- amorphous In-Ga-Zn oxide (In:Ga:Zn = 1:4:1), O atom (bonded to 3 Ga at 1.82 to 1.88 Å), defect-free, quenched sample 4: HSE06 on r2SCAN geometries (remark: such values missed their lab check; a learned potential made the glass) quadrupole coupling C_Q of ¹⁷O 5.51 MHz